When CdZnS2 (space group P3m1) is calculated with rSCAN, the computed E_g (direct) is 1.823 eV.
We ran GW (G0W0 from PBE) on SiCO4 (space group Cmmm) (at 4 GPa) and found that its computed E_g (direct) is 3.883 eV.
We ran DFT-PBEsol on LaSc2S4Br (space group P4/mmm) (+1.5% shear strain between [001] and [100]) and found that its computed E_g (direct) is 0.682 eV.
When Pb2HfSnO6 (space group P4/mmm) is calculated with hybrid DFT (HSE06), the computed E_g (direct) is 3.600 eV.